DFT results

Q: What does HSE06 give for BaCoCr2O8 in C2/m?
A: The electronic permittivity is 3.60, the refractive index is 1.90, the birefringence is 0.138, the reflectance below the gap is 0.096 and the electronic polarisability is 20.4 Å³ per formula unit.

Task: estimate the r2SCAN result for La2 O11 Ti4 in C2/c.
Answer: electronic permittivity 4.89, ionic permittivity 22.0, refractive index 2.21, birefringence 0.130, reflectance below the gap 0.142 and electronic polarisability 29.0 Å³ per formula unit